| crystal | space group | case | functional | remark | log10 of the solubility in O atoms per host atom (100 °C) | log10 of the solubility in O atoms per host atom (400 °C) | log10 of the solubility in O atoms per host atom (800 °C) |
|---|---|---|---|---|---|---|---|
| Co | P63/mmc | interstitial O, ferromagnetic, under 1 bar of O2, if no compound forms | PBEsol on rescaled RPBE geometries | the same calculation in RPBE missed its lab check on heats of solution | -3.3 | -3.9 | -4.2 |